DFT results

crystal	symmetry	system	method	remark	result
Ti₃As	I4̄	vanadium incorporated on the Ti sublattice (next to 2 As and 10 Ti), on 1 of 24 sublattice sites	r²SCAN+D3(BJ)-ATM	doubtful: it includes the strain energy of another functional's geometry	substitution energy E_sub 0.5 eV
L21 TiCu₂Al	-	Na incorporated on the Cu sublattice (Na(Cu)), on 1 of 16 sublattice sites	TM	-	electronic DOS in a window of about ±0.4 eV centered on the Fermi energy 0.459 states/eV per atom